Calculated properties

- H-covered Si(111), reaction SiCl4(g) + H* → SiCl3* + HCl(g) (exchange with a surface group; the two bonds swap partners) at a surface Si atom, 1.15 nm² cell: transition-state theory on HSE06-D3(BJ)//r2SCAN+rVV10 (remark: not checked against measurements) base-10 logarithm of the forward reaction rate (s⁻¹ per vacant site) for the gaseous reactant at 1 Torr and 400 °C -14.2, base-10 logarithm of the forward reaction rate (s⁻¹ per vacant site) for the gaseous reactant at 1 Torr and 600 °C -10.3, base-10 logarithm of the forward reaction rate (s⁻¹ per vacant site) for the gaseous reactant at 1 Torr and 800 °C -7.8, base-10 logarithm of the forward reaction rate (s⁻¹ per vacant site) for the gaseous reactant at 1 Torr and 1000 °C -6.0, log10 k for the surface reaction of the adsorbed reactant (k in s⁻¹, 400 °C) -6.3, log10 k for the surface reaction of the adsorbed reactant (k in s⁻¹, 600 °C) -1.8
- α-quartz SiO2(10-10) with 7.6 vicinal silanols per nm², etch step (*O)3Si(OH) + HCl(g) → (*O)3SiCl + H2O(g) (HCl replacing OH), 1.31 nm² slab model: transition-state theory on r2SCAN+rVV10 (remark: this method missed its lab check on barriers) base-10 logarithm of the reaction rate in s⁻¹ per unoccupied site, starting from the gaseous reactant at 1 Torr and 25 °C -16.1, base-10 logarithm of the reaction rate in s⁻¹ per unoccupied site, starting from the gaseous reactant at 1 Torr and 250 °C -8.4, base-10 logarithm of the reaction rate in s⁻¹ per unoccupied site, starting from the gaseous reactant at 1 Torr and 600 °C -4.2, log₁₀ of the surface reaction rate constant k (s⁻¹) from the adsorbed state at 25 °C -12.4, log₁₀ of the surface reaction rate constant k (s⁻¹) from the adsorbed state at 250 °C -2.0, log₁₀ of the surface reaction rate constant k (s⁻¹) from the adsorbed state at 600 °C 3.6